First-principles data

[DFT (r2SCAN)] Co₃CuSi₄ in R3, dilute Sb impurity: dissolution energy of antimony = 2.62 eV, solution enthalpy ΔH_sol of Sb at the solid solubility limit = 2.62 eV, Sb-induced volume change per dopant atom = 10.8 Å3, heat of solution at saturation minus that from the element = 0.00 eV